DFT results

BeSiSb2 (I-42d) | GLLB-SC | directionally averaged hole effective mass (harmonic mean) 0.178 m0
TiAsH (F-43m) | PBEsol | E_form -0.01 eV per atom